When a neutral nitrogen self-interstitial in AlGa3N3P (Pm, #6) (relative to the pure elements, supercell of 32 atoms) is calculated with r2SCAN+rVV10, the formation energy is 2.49 eV.